HSE06-D3(BJ)//r2SCAN+rVV10 predicts that the ligand transfer F* + Si(CH3)4 → CH3* + SiF(CH3)3, which hands CH3 to a top Mg atom (originally bonded to 5 F) on (110) MgF2 (simulation cell with a 1.58 nm² cross-section parallel to the surface) (remark: not checked against measurements) has an adsorption energy before reaction (negative if bound) of -0.98 eV and an energy change from the separated reactants to the products as adsorbed, desorption not included of 0.86 eV. r2SCAN+rVV10 gives the reaction O-HfCl3* + H2O2 → O-HfCl2(OOH)* + HCl (co-reactant's ligand exchange; following O-H* + HfCl4 → O-HfCl3* + HCl; the grafted Hf is bonded to one O and one OH of the surface) on low-cristobalite SiO2(101) with 4.9 single silanol groups per square nanometre (cell cross-section 1.63 nm² parallel to the surface) (remark: not checked against measurements) an adsorption energy before reaction (negative if bound) of -1.03 eV, a reaction energy from separated reactants to separated products of -0.01 eV, a reaction energy at the most stable site found, from separated reactants to separated products of -0.08 eV, an E_rxn with the gaseous product still adsorbed, relative to the separated reactants of -0.19 eV and a desorption energy of the gaseous product of 0.17 eV. HSE06-D3(BJ)//r2SCAN+rVV10 gives the etch step CH3F(g) → CH3 (on 1 O) + F (on 2 Hf) (CH3F breaking its C-F bond) on clean (001) facet of m-HfO2 (simulation cell with a 1.06 nm² cross-section parallel to the surface) (remark: not checked against measurements; the surface is metastable, as it has a lower form) an adsorption energy before reaction (negative if bound) of -0.78 eV and an energy of the product relative to the separated reactants of -2.70 eV. r2SCAN+rVV10 gives the reaction SiCl4(g) + H* → SiCl3* + HCl(g) (exchange with a surface group; the two bonds swap partners) at a surface Si atom at a step's edge on hydrogen-passivated silicon (001) 2×1 surface having SB steps without rebonded edge atoms (cell cross-section 4.73 nm² parallel to the surface) (remark: not checked against measurements) an adsorption energy before reaction (negative if bound) of -0.31 eV, a reaction energy from separated reactants to separated products of 0.89 eV, an E_rxn with the gaseous product still adsorbed, relative to the separated reactants of 0.69 eV and a desorption energy of the gaseous product of 0.20 eV. ωB97M-V//r2SCAN+rVV10 predicts that the reaction NH2* + aniline → NHPh* + NH3 (surface group's replacement) on NH2/H-terminated GaN(10-10), with one NH2 per surface Ga and one H per surface N (cell cross-section 0.99 nm² parallel to the surface) (remark: not checked against measurements) has an adsorption energy before reaction (negative if bound) of -0.73 eV, a reaction energy from separated reactants to separated products of -0.22 eV, a reaction energy at the most stable site found, from separated reactants to separated products of -0.36 eV, an E_rxn with the gaseous product still adsorbed, relative to the separated reactants of -0.71 eV and a desorption energy of the gaseous product of 0.49 eV. RPBE//r2SCAN+rVV10 gives the reaction SiH3CH3(g) → SiH2CH3* + H* (dissociative adsorption) at the two atoms of one dimer (bare Si and bare Si) on clean Si(001)-(2×1) with one subsurface C atom just below the reaction site (cell cross-section 2.36 nm² parallel to the surface) (remark: not checked against measurements) an adsorption energy before reaction (negative if bound) of -0.05 eV and an E(product) − E(separated reactants) of -1.81 eV. RPBE//r2SCAN+rVV10 predicts that the reaction RuCp2 → Ru(C5H5)* + C5H5* (dissociative adsorption) on Pt(111), with a quarter layer of O in fcc hollows (2×2) (cell cross-section 1.07 nm² parallel to the surface) (remark: not checked against measurements; its electronic state is in doubt) has an adsorption energy before reaction (negative if bound) of 0.29 eV, an E(product) − E(separated reactants) of 1.54 eV and an energy of reaction from isolated reactants to product, at the best site identified of 0.67 eV. ωB97M-V//r2SCAN+rVV10 with a CCSD(T) cluster correction gives the reaction Si2H6(g) + H* → SiH3* + SiH4(g) (exchange with a surface group; the molecule's Si atom gives one of its own H atoms to the leaving group, and takes the surface's) at a surface Si atom on H-terminated Si0.75Ge0.25(001)-(2×1), pseudomorphically strained to Si (−1.0%) (cell cross-section 2.36 nm² parallel to the surface) (remark: not checked against measurements; one random arrangement of the alloy) an adsorption energy before reaction (negative if bound) of -0.48 eV, a reaction energy from separated reactants to separated products of -0.34 eV, an E_rxn with the gaseous product still adsorbed, relative to the separated reactants of -0.55 eV and a desorption energy of the gaseous product of 0.21 eV.